HSE03 gives a 2D sheet of V2ClF2Br3 (remark: doubtful: it includes the strain energy of another functional's geometry) an energy of mixing from V2Cl3Br3 and V2F3Br3 as such sheets of -22.55 meV/atom.